First-principles data

Q: What does SevenNet-l3i5 (machine-learned potential) give for tetragonal Fe3CoPt4 [P4/mmm] (remark: without LO-TO splitting)?
A: The maximum zone-center phonon frequency (no LO-TO splitting) is 259 cm^-1.

Task: estimate the DFT (PBEsol) result for rhombohedral dimanganese trioxide [R-3] ((0001) plane strained biaxially by -2%) (remark: without LO-TO splitting).
Answer: maximum zone-center phonon frequency (no LO-TO splitting) 609 cm^-1

Task: estimate the MACE-MPA-0 (machine-learned potential) result for tetragonal Hf4RuN4 [I4/m] (remark: without LO-TO splitting).
Answer: maximum zone-center phonon frequency (no LO-TO splitting) 406 cm^-1

Task: estimate the DFT (PBEsol) result for Mn16SnGe [C2/m] (+2.4% uniaxial strain along [010]).
Answer: energy relative to the unstrained structure 4.828 meV per atom and tension-positive uniaxial stress 5.697 GPa

Q: What does hybrid DFT (HSE06) give for hexagonal Nb2VMn3 [P63/mmc] (parallel (FM) spin order) (remark: doubtful)?
A: The largest on-site spin moment is 3.022 Bohr magnetons.

Task: estimate the rev-vdW-DF2 result for hexagonal zirconium ditelluride [P63mc].
Answer: average volume per atom 30.4 Å³ per atom

Q: What does DSH give for orthorhombic LaInOSe2 [Aem2]?
A: The calculated E_gap is 1.86 eV.

Q: What does SevenNet-l3i5 (machine-learned potential) give for orthorhombic NaLi2Ba3SbBi2 [Imm2]?
A: The G_H is 11.12 GPa, the polycrystalline Young's modulus (Hill) is 29.32 GPa, the highest Γ-point phonon frequency of the simulation cell is 246.6 cm^-1, the energy per atom referenced to the Amm2 atomic arrangement is -0.654 meV per atom, the Hill-averaged Poisson ratio is 0.319 and the polycrystalline P-wave velocity is 2.829 km/s.